Computed values

Calculations on one impact of a neutral 75 eV Ar atom on chlorine-terminated silicon (100) in the 2×1 reconstruction (one Cl at each end of every dimer) (incident along the normal, aimed at a point 0.1 Å from the middle of the widest gap between the top atoms, on a line that passes 1.90 Å from Si 1.2 Å below the top and 0.15 Å from Si 2.5 Å below the top, slab at 0 K, at maximum force on the projectile) with r²SCAN+rVV10 on r²SCAN geometries (remark: not checked against measurements; one trajectory, not a mean) yield a potential energy with respect to the substrate at rest and the projectile at infinite separation of 34.64 eV.